r²SCAN+rVV10 predicts that a (100)-oriented Ge1 Zr2 surface [No. 129] (film thickness 9.8 Å) (remark: doubtful: it includes the strain energy of another functional's geometry) has an E_surf of 2.07 J/m^2.

DFT (PBEsol) gives Co1 Cu1 La1 P2 [No. 119] a cell volume per atom of 15.5 Å³ per atom.